Calculated properties

Q: What does HSE06 give for N-decorated O vacancy near the interface of amorphous SiO2 on amorphous InGaZnO4 (interface model 2) (1.3 Å deep in a-InGaZnO4, measured from interface 2) (remark: one site in one model; a metastable level; the glass itself may hold the carrier; the defect moves or rebonds away from this site; includes a wider rearrangement of the stack; this method missed its lab check)?
A: The (+4/+3) charge transition level above the a-InGaZnO4 VBM is 1.84 eV and the (+2/+1) charge transition level above the a-InGaZnO4 VBM is 2.29 eV.

Task: estimate the r2SCAN result for a Ga vacancy near the amorphous Al2O3/amorphous InGaZnO4 interface (2.2 Å deep in a-InGaZnO4, measured from interface 1) (remark: one site in one model; a metastable level in HSE06; the glass itself may hold the carrier; an unsure charge correction; the same calculation in HSE06 missed its lab check).
Answer: (-1/-2) charge transition level above the a-InGaZnO4 VBM 1.13 eV and (-2/-3) charge transition level above the a-InGaZnO4 VBM 0.83 eV

Q: What does HSE06 give for substitutional Ga on an Hf site near the amorphous HfO2/amorphous InGaZnO4 interface (6-coordinated site (all O) in amorphous HfO2, 2.0 Å away from interface 2) (remark: one site in one model; a metastable level; this method missed its lab check)?
A: The (0/-1) charge transition level above the a-InGaZnO4 VBM is 1.00 eV, the E_C − E_t (0/-1, a-InGaZnO4) is 1.62 eV, the (0/-1) charge transition level above the a-HfO2 VBM is 0.52 eV and the E_C − E_t (0/-1, a-HfO2) is 5.03 eV.